DFT results

ωB97X-D3(BJ) predicts that the gas-phase abstraction Si(CH3)3(N(CH3)2) + NH2 → Si(CH3)3(N(CH2)(CH3)) + NH3 has a r_N–H (new bond in product 2) of 1.01 Å, a MBO of the newly formed N–H bond in product 2 of 1.00 and a Hirshfeld (stockholder) charge on the second product's N atom of -0.33 e.
ωB97X-D3(BJ) predicts that the transition state of the gas-phase oxidative addition NbHCp2 + NH3 → NbH2(NH2)Cp2 (S = 1 pathway) has a breaking N–H bond length of 1.65 Å, a N–H Mayer BO (bond being broken) of 0.28, a bond-forming Nb···N distance of 2.16 Å, a BO_Mayer(Nb–N) of the forming bond of 0.55, a bond-forming Nb···H distance of 1.82 Å and a BO_Mayer(Nb–H) of the forming bond of 0.64.